DFT results

At the PBEsol ΔSCF on r2SCAN+rVV10 geometries level, an As atom (bonded to 3 H, and to In of the surface) of intact adsorbed AsH3 on pristine InP (110) facet (adsorption density 0.68 nm⁻²) (remark: its lab check passed, but had no case like this; its calibration, in a metal, may not carry over) shows a core-level As 3d5/2 binding energy (from the vacuum level of the adsorbate-free surface, calibrated to one measured line) of 48.01 eV.

According to HSE06 ΔSCF on r2SCAN+rVV10 geometries, a surface As atom (bonded to 3 Ga, and to Zr of the adsorbate; 0.2 Å below the adsorbate-free surface's top heavy atom; one of 2 alike) beside intact adsorbed ZrCl4 on pristine GaAs (110) facet (adsorption density 0.74 nm⁻²) (remark: its lab check passed, but had no case like this; its calibration, in a metal, may not carry over) has a core-level As 3d5/2 binding energy (from the vacuum level of the adsorbate-free surface, calibrated to one measured line) of 45.64 eV.

According to HSE06 ΔSCF on r2SCAN+rVV10 geometries, a surface As atom (bonded to 2 Ga and In, and to Si of the adsorbate; 0.5 Å below the adsorbate-free surface's top heavy atom) beside reacted SiCl4 (split into Cl3Si (on As) and Cl (on Ga)) on pristine In₀.₅Ga₀.₅As (110) facet (adsorption density 0.69 nm⁻²) (remark: its lab check passed, but had no case like this; the alloy is an ordered stand-in; its calibration, in a metal, may not carry over; other products may be lower) has a core-level As 3d5/2 binding energy (from the vacuum level of the adsorbate-free surface, calibrated to one measured line) of 46.20 eV.